Calculated properties

At the r2SCAN+D3(BJ) level, Bi4InSe7 (P-3m1) shows a cell length a of 4.148 Å, a unit-cell parameter c of 22.82 Å, a density of 7.342 g/cm³, a mean distance to the closest neighbouring atom of 2.876 Å, a minimum first-shell distance around Bi of 2.840 Å and a distance from Bi to its farthest first-shell neighbor of 3.117 Å. At the r²SCAN level, Al5As2GaPSb3 (Cm) shows a cell length a of 13.81 Å, a b-axis length of 4.164 Å, a unit-cell parameter c of 11.78 Å, a density of 4.067 g/cm³, a mean distance to the closest neighbouring atom of 2.483 Å and a conventional unit-cell parameter β of 115.2 degrees. According to PBEsol, Al3NiRu2U3 (P-62m) has a cell length a of 6.760 Å, a unit-cell parameter c of 3.944 Å, a density of 11.23 g/cm³ and a mean distance to the closest neighbouring atom of 2.654 Å. At the r²SCAN level, InY4Zn3 (R-3m) shows a cell length a of 5.113 Å, a unit-cell parameter c of 25.11 Å, a density of 5.842 g/cm³, a mean distance to the closest neighbouring atom of 3.047 Å, a minimum first-shell distance around Zn of 3.027 Å and a distance from Zn to its farthest first-shell neighbor of 3.619 Å. At the r²SCAN level, AgCu6Ni (Pmm2) (-1% equibiaxial strain in (010)) shows a cell length a of 2.587 Å, a b-axis length of 8.468 Å, a unit-cell parameter c of 4.360 Å, a density of 9.525 g/cm³, a mean distance to the closest neighbouring atom of 2.500 Å and a minimum first-shell distance around Ni of 2.471 Å. At the r²SCAN level, ZrNiSi2 (Cmcm) shows a cell length a of 3.698 Å, a b-axis length of 16.46 Å, a unit-cell parameter c of 3.819 Å, a density of 5.889 g/cm³ and a mean distance to the closest neighbouring atom of 2.358 Å. At the r²SCAN level, D022 niobium trialuminide (I4/mmm) shows a cell length a of 3.830 Å, a unit-cell parameter c of 8.569 Å, a density of 4.593 g/cm³ and a mean distance to the closest neighbouring atom of 2.708 Å. Measurements on it find a = 3.845, c = 8.601 Å (D0_22). Measurements on NbAl3 (DO22, I4/mmm) find a density of 4.5 g/cm³ (approximate). At the r²SCAN level, NiPd2Si8Ti5 (Pm) (+2% equibiaxial strain in (001)) shows a cell length a of 6.471 Å, a b-axis length of 3.768 Å, a unit-cell parameter c of 9.650 Å, a density of 5.199 g/cm³, a mean distance to the closest neighbouring atom of 2.466 Å and a minimum first-shell distance around Ni of 2.417 Å. According to HSE06, Mg4ZnSSe4 (P1) has a cell length a of 5.839 Å, a b-axis length of 7.134 Å, a unit-cell parameter c of 7.150 Å, a density of 3.412 g/cm³, a mean distance to the closest neighbouring atom of 2.470 Å and a minimum first-shell distance around S of 2.376 Å. At the r²SCAN level, ordered In0.8Al0.2P0.4As0.6 (R3m) shows a cell length a of 4.196 Å, a unit-cell parameter c of 51.56 Å, a density of 4.899 g/cm³ and a mean distance to the closest neighbouring atom of 2.538 Å. At the r²SCAN level, ordered Hf0.25Ti0.75Se2 (C2/m) (at p = 1.5 GPa) shows a cell length a of 11.45 Å, a b-axis length of 7.215 Å, a unit-cell parameter c of 6.445 Å, a density of 5.951 g/cm³, a mean distance to the closest neighbouring atom of 2.515 Å and a minimum first-shell distance around Se of 2.505 Å. According to r²SCAN, CdMnTe2 (Cm) (+2% equibiaxial strain in (001)) has a cell length a of 8.020 Å, a b-axis length of 4.667 Å, a unit-cell parameter c of 7.779 Å, a density of 5.130 g/cm³, a mean distance to the closest neighbouring atom of 2.779 Å and a minimum first-shell distance around Te of 2.743 Å.